First-principles data

| Formula | Symmetry | System | Theory | Remark | Result |
|---|---|---|---|---|---|
| gaseous Rh(MeCp)(CO) | - | name: carbonyl(methylcyclopentadienyl)rhodium | G0W0@ωB97X-D3(BJ)//ωB97X-D3(BJ) | not checked against measurements; a ground state's spin is unsure | ionization energy of occupied level 13, counted from the highest, degenerate levels grouped 14.9 eV; ionization energy of occupied level 14, counted from the highest, degenerate levels grouped 15.2 eV; ionization energy of occupied level 15, counted from the highest, degenerate levels grouped 17.0 eV; ionization energy of occupied level 16, counted from the highest, degenerate levels grouped 18.1 eV; ionization energy of occupied level 17, counted from the highest, degenerate levels grouped 18.2 eV; ionization energy of occupied level 18, counted from the highest, degenerate levels grouped 21.5 eV |
| AsH3 on OH/H-terminated Ge(100)-(2×1), one of each per dimer, with the OH groups all on one side of the dimer row | - | coverage 0.78 × 10¹⁴ cm⁻², molecular state | RPBE-D3//r2SCAN+rVV10 | not checked against measurements | adsorption energy, defined as E(adsorbate/surface) − E(surface) − E(free adsorbate) -0.28 eV |
| bare TiN(100) | - | S atom (in OS; bonded to O, and to Ti of the surface) of reacted SOCl2 (split into OS (on Ti) and 2 × Cl (on Ti)), coverage 0.86 per nm² | r2SCAN+rVV10 | other products may be lower | d_S-O 1.64 Å; distance from adsorbate S to the bonded surface Ti atom 2.41 Å; Δz above the uppermost heavy atom of the adsorbate-free surface 2.3 Å |
| the aqueous reaction HF + Mo(O)2(OH)(NHMo(O)2(OH)) → Mo(O)2(OH)(NH2) + Mo(O)2F(OH) | - | undissociated molecules at 1 mol/L in pure water, no explicit solvent | r2SCAN-D4/SMD//B3LYP-D4 | checked against only a few measurements; the continuum hydrates HF too weakly | change in Gibbs energy on reaction at 25 °C -86.3 kJ mol⁻¹ |
| bare Ni(111) | - | Cl atom (in Cl4Mo; bonded to Mo, and to 2 Ni of the surface; one of 2 alike) of the adsorbed product of the step MoCl5 → MoCl4* + Cl*, coverage 1.20 per nm² | r2SCAN ΔSCF on r2SCAN+rVV10 geometries | not checked against measurements; the product may have lower forms | Cl 2p3/2 binding energy shift relative to Cl bonded to H in gas-phase HCl (work function of the adsorbate-free surface added) -3.88 eV; Cl 2p3/2 BE shift, initial-state part (adsorbate-free surface WF added, reference: Cl bonded to H in gas-phase HCl) 0.40 eV; Cl 2p3/2 BE shift due to final-state effects, referenced to Cl bound to H in HCl vapor (WF of the adsorbate-free surface added to the BE) -4.28 eV |
| amorphous oxide with a metal composition of In:Ga:Zn = 1:4:1 | - | O atom (bonded to 1 In and 2 Ga; 3.13 Å from the defect) at interstitial H (charge -1; as H on metal; nearest metals Ga at 1.8 Å, In at 1.9 Å, Ga at 2.8 Å, Ga at 3.0 Å and Zn at 3.2 Å) | HSE06 on r2SCAN geometries | such values missed their lab check; a learned potential made the glass; usually not the lowest form at this charge | ¹⁷O quadrupole coupling C_Q (eQV_zz/h) 5.98 MHz |
| clean m-HfO2(-111) | - | F atom (in F4W; bonded to W; F-W 1.85 Å) of the adsorbed product of the step WF5* → WF4* + F* (earlier: WF6 dissociates at its bond to F), surface coverage 0.76 nm⁻² | r2SCAN ΔSCF on r2SCAN+rVV10 geometries | not checked against measurements; the product may have lower forms | initial-state contribution to the F 1s core-level shift relative to F bonded to W in gas-phase WF6 -1.55 eV |
| amorphous oxide with a metal composition of In:Ga:Zn = 2:1:3 | - | O atom (bonded to 2 In and 2 Ga; 3.66 Å from the defect) at interstitial H (charge -1; as a hydroxyl; nearest metals Zn at 2.4 Å, Ga at 2.5 Å, Ga at 2.5 Å, Ga at 2.6 Å and Zn at 3.3 Å) | LAK on r2SCAN geometries | such values missed their lab check; a learned potential made the glass; metals trap two of the electrons, and in HSE06 such forms are almost never as stable as charge +1; includes a lasting rearrangement of the glass | ¹⁷O quadrupole coupling C_Q (eQV_zz/h) 3.73 MHz |
| transition state for diffusion of Cl into the Si-terminated C54-TiSi2(111) surface | - | axes a < b < c, 1.5 Cl atoms/nm², between its most stable site on the surface and that 2.15 to 4.3 Å deep | rev-vdW-DF2 | the clean surface is partly reconstructed; the saddle leads to a state with a displaced host atom | Cl height above the topmost atoms of the clean surface -2.71 Å; distance from the chlorine atom to its nearest titanium neighbor 2.43 Å; distance from the chlorine atom to its nearest silicon neighbor 2.44 Å; AIM atomic charge q_Cl -0.88 e |
| bare Mo2N(001) in its β phase | - | ordered monolayer of the thiol C18H38S (R-SH → RS* + ½ H2, R = octadecyl) | r2SCAN+rVV10 on rev-vdW-DF2 geometries | not checked against measurements; r2SCAN+rVV10's magnetism here may be an artefact; the uncoated surface has a lower, rebuilt form; a small difference, which magnifies errors | incremental reaction energy per added molecule (3.69 → 5.54 nm⁻², negative if exothermic) -3.1 eV |
| Ta2N | P-31m | B(i) migration, direction of highest diffusivity, parallel to the (001) plane, at equilibrium B replaces one N and pushes it off its site | r2SCAN+rVV10 + harmonic transition-state theory on rescaled r2SCAN geometries and vibrations | not checked against measurements; the lowest interstitial has a host atom off its site, which may take a high barrier to reach; in the undisturbed crystal it would dissolve less, bind to vacancies more strongly and perhaps move faster; reaching this path from the most stable site may cost more | log10 diffusivity (m²/s, T = 100 °C) -47.2; log10 diffusivity (m²/s, T = 400 °C) -29.2; log10 diffusivity (m²/s, T = 800 °C) -20.8; diffusion activation energy Q (from the slope of the Arrhenius plot at 400 °C) 2.99 eV; log10 D_0 (D_0 in m²/s, T = 400 °C) -6.8 |
| Mo | Im-3m | W_Mo-C_i pair, 108-site cell, d_pair = 3.94 Å, 1 host neighbor in common, CN(C–Mo) = 6 | DFT (r2SCAN) | - | excess relaxation volume of the pair over the two separated defects combined 0.1 Å3; max. displacement of a matrix atom 0.38 Å; QTAIM atomic charge q(W) -0.18 e; shortest tungsten-molybdenum distance 2.61 Å; off-center displacement of W 0.07 Å; QTAIM atomic charge q(C) -1.49 e |
| interstitial S atom beneath the NbSi2(10-12) surface with Si termination | - | S in its lowest-energy position at 2.15–4.3 Å depth, 1.0 atoms nm⁻² | rev-vdW-DF2 | metastable, as a structure with a displaced host atom lies over 1 eV lower | S height above the topmost atoms of the clean surface -4.48 Å; distance from the sulfur atom to its nearest silicon neighbor 2.26 Å; distance from the sulfur atom to its nearest niobium neighbor 2.62 Å; AIM atomic charge q_S -1.57 e |
| Ti3SiC2 | P63/mmc | Na at the Si position (Na(Si)) | optB86b-vdW on r2SCAN geometries | not checked against measurements | solution energy of Na relative to bulk Na and bulk Si 2.92 eV |
| InN (space group P63mc) doped with 2.0×10²¹ cm⁻³ O (6.25% of the N sublattice) | - | regularly spaced neutral dopants, constrained to the pristine r2SCAN cell, no SO coupling | LAK on r2SCAN geometries | not checked against measurements | doping-induced valence band edge shift (aligned at the host cores) -0.072 eV; Bloch character retained by the valence band edge 88 %; proportion of the VBM wavefunction residing on O 0.5 %; dopant-induced CB edge shift (host-core reference) -0.260 eV; remaining spectral weight at the bottom of the conduction band 96 %; percentage contribution of oxygen to the conduction band minimum (CBM) 2.4 % |
| perovskite BaZrO3 with 2 Er for Zr and 1 O vacancy in 8 formula units | - | lowest arrangement found, stress-free, space group Pmm2, pseudocubic axes a ≤ b ≤ c, single domain at 0 K and fixed strain | DFT (PBEsol) | not checked against measurements; the cell is polar, so this may be a frozen ferroelectric's response | relative permittivity ε_r in the a direction from the D–E chord between ±1 MV/cm 50.2; a-axis polarisation induced by a field of 1 MV/cm 4.36 μC cm⁻²; stored energy density ∫E dP from 0 to 1 MV/cm along a 2.17 J/cm³ |
| HfSiO4 with an amorphous structure | - | reaction Hf-O + CH3OH → Hf-OCH3 + H-O of one molecule with one Hf-O bond, for one 1.87 Å Hf–O bond selected for low product energy, attacked Hf coordinated by 6 O, leaving O by 2 Hf, Hf–O–Hf angle 149° | rev-vdW-DF2 on r2SCAN+rVV10 geometries | not checked against measurements; a learned potential made the glass; other bonds change too; the search is unsure in glasses with a metal | ΔE(free molecule + empty glass → pre-reaction complex) -0.25 eV |
| pristine α-Al2O3(1-102) | - | ordered monolayer of the carboxylic acid C7H6O2 (R-COOH → RCOO* + H*, R = phenyl, H* on a surface anion), 4.11 molecules/nm², 2 per cell | BEEF-vdW on rev-vdW-DF2 geometries | this kind of calculation missed its lab check; such changes were mostly too negative | vacuum level shift ΔE_vac on coating, excluding band bending -1.92 eV |
| CH3C(O)2CHC(CH2)O adsorbed on Rh(100) | - | - | rev-vdW-DF2 | this method missed its lab check | ΔE_f (vs. CH4(g), H2O(g), H2(g)) 4.51 eV |
| zinc blende GaP | - | defect pair of Mg at the Ga position and N at the P position (Mg(Ga)–N(P)), charge -1, atom: Mg with 1 N at 2.11 Å and 3 P at 2.52 Å, part of the defect | HSE06 ΔSCF on r2SCAN geometries | such values missed their lab check, which had only other elements; one k-point can split like atoms by about 0.3 eV; the frozen core may make Mg's shifts 10 to 20% too large | Mg 2p binding energy minus that of magnesium substituting for gallium in charge state -1 0.56 eV |
| perovskite BaTiO3 with 4 K on the Ba site and 4 Nb on the Ti site in 8 formula units | - | one SQS supercell, zero stress, Cc symmetry, a_pc ≤ b_pc ≤ c_pc | PBEsol on r2SCAN+rVV10 geometries | this method missed its lab check | a-axis high-frequency permittivity ε_∞ 5.80; b-axis optical permittivity 5.75; high-frequency dielectric constant along c 5.75 |
| gaseous ZnCl(OEt) | - | name: chloro(ethoxo)zinc | binary-encounter-Bethe (BEB) theory on G0W0 levels//ωB97X-D3(BJ) | not checked against measurements | electron energy at which the ionization cross section peaks 82 eV |
| Ag substituting for Al at the Σ3 (111)[1-10] symmetric tilt grain boundary in CsCl-type RhAl | - | one solute atom per 0.61 nm² | DFT (r2SCAN) | not checked against measurements | min E_seg vs. substitutional solute in bulk RhAl (E_seg < 0: segregation favored) -0.48 eV |
| gaseous InO | - | name: indium monoxide | binary-encounter-Bethe (BEB) theory on G0W0 levels//ωB97X-D3(BJ) | not checked against measurements | total electron impact ionisation cross-section at 10 eV 0.0979 Å²; total electron impact ionisation cross-section at 12 eV 0.500 Å²; total electron impact ionisation cross-section at 15 eV 1.31 Å²; total electron impact ionisation cross-section at 20 eV 2.48 Å²; total electron impact ionisation cross-section at 30 eV 4.04 Å²; total electron impact ionisation cross-section at 50 eV 5.61 Å² |
| α-AlF3(01-12) at its sixfold site | - | reaction Al* + CO(g) → Al(CO)* at a top Al atom (originally bonded to 6 F), 1.92 nm² cell | RPBE//r2SCAN+rVV10 | not checked against measurements; a state may be metastable | reaction energy for uptake of the ligand 0.12 eV |
| amorphous oxide of In and Ga in the atomic ratio 2:1 | - | In atom (bonded to 6 O at 2.09 to 2.40 Å), pristine, quenched model 6 | LAK on r2SCAN geometries | such values missed their lab check, which had only other elements; a learned potential made the glass; the sign means little, as η is near 1 | ¹¹⁵In quadrupole coupling C_Q (eQV_zz/h) 123 MHz |
| periodic bulk crystal of InF3 | R-3c | etch reaction InF3(s) + 2 CF3COOH(g) → InF(CF3COO)2(g) + 2 HF(g) | RPBE//r2SCAN+rVV10 | only r2SCAN+rVV10 has a lab check's verdict | overall reaction energy per removed atom 1.38 eV |
| H_i defect in amorphous In-Ga-Sn-Zn oxide (In:Ga:Sn:Zn = 2:1:1:2) | - | q = +1, hydroxyl, d(O–Zn) = 2.00 Å, d(O–Sn) = 2.24 Å, d(O–In) = 2.44 Å, d(H···O) = 2.3 Å to the next O | DFT (r2SCAN) | a learned potential made the glass; this method's wavenumbers just missed their lab check | calculated harmonic O-H stretch frequency 3597 cm⁻¹; O–H bond distance 0.974 Å; QTAIM charge of H 0.59 e |
| gas-phase abstraction Cu(P(CH3)3)Cp + Cl → Cu(P(CH2)(CH3)2)Cp + HCl | - | - | ωB97M-V//ωB97X-D3(BJ) | this method missed its lab check on activation energies; the saddle lies below the separated products | enthalpy barrier at 298 K with respect to the free reactants on the doublet potential energy surface -21.1 kJ mol⁻¹ |
| (110) face of GaAs with no adsorbed species | - | recoil ejection of As from the surface, highest-lying As (3 As-Ga bonds to the surface) kicked 50° from the outward normal at a random open azimuth, 1.35 nm² in-plane cell, 0 K | DFT (r2SCAN) | - | mean As-Ga bond length between it and the substrate before the kick 2.44 Å; Bader charge on the kicked As atom before the kick -0.60 e; mean partial charge from Bader analysis on the gallium attached to it before momentum transfer 0.66 e |
| wurtzite AlN | - | defect pair of Zr at the Al position and a N self-interstitial (Zr(Al)–N(i)), charge -1, spin 1/2, about C1 symmetry, nucleus: N with 2 Al at 1.78 to 1.89 Å and 1 Zr at 2.04 Å, part of the defect and with the most spin | hybrid DFT (HSE06) | this charge is never the stable one | N_p↑ − N_p↓ in the atom's PAW sphere 0.284 electrons |
| InAs(110) (clean surface) | - | F atom (bonded to In of the surface) of the adsorbed product of the step WF6 → WF5* + F*, surface coverage 0.64 nm⁻² | HSE06 ΔSCF on r2SCAN+rVV10 geometries | its lab check passed, but had no case like this; the product may have lower forms | F 1s core-level binding energy (CLBE, from the surface's pre-adsorption vacuum level, aligned to one measured peak) 687.14 eV |